Calculated properties

Task: estimate the DD-RSH-CAM result for the Fe_Al defect in zinc blende AlAs.
Answer: dNN(Fe–As) at q = 0 2.48 Å, Δr(Fe) from the lattice site, q = 0 0.02 Å, dNN(Fe–As) at q = -1 2.51 Å and Δr(Fe) from the lattice site, q = -1 0.03 Å